1. tetragonal CuLiO(110) surface [I4/mmm], 18.1 Å thin film: PET-OMAD-S (machine-learned potential) surface energy 0.4 J/m²
2. monoclinic B4N3P(010) surface [Cm], 4.1 Å thin film: GGA-PBEsol (remark: doubtful: it includes the strain energy of another functional's geometry) surface energy 1.7 J/m²
3. bcc In(001) surface, 5.7 Å thin film: SevenNet-0 (machine-learned potential) surface energy 0.3 J/m²; vs measured: In (I4/mmm): mean surface energy = 0.674 J/m² (high temperature, near melting point)
4. orthorhombic Cd3Se2Te(110) surface [Cmc2_1], 4.3 Å thin film: r²SCAN surface energy 0.3 J/m²